Calculated properties

formula	system	method	remark	quadrupole coupling C_Q of ¹⁷O [MHz]	field-gradient asymmetry η
a-GaZnO (Ga:Zn = 1:1)	O atom (neighbours Ga at 1.77 Å (which has 3 O), Ga at 1.80 Å (4 O); 2.88 Å from the defect) at an O vacancy holding two H (charge 0; as two H on metals; the missing O was bonded to 2 Ga and 2 Zn; nearest metals Ga at 1.9 Å, Zn at 2.3 Å, Zn at 2.7 Å, Zn at 3.0 Å and Ga at 3.0 Å)	DFT (r2SCAN)	such values missed their lab check; a learned potential made the glass	-5.17	0.74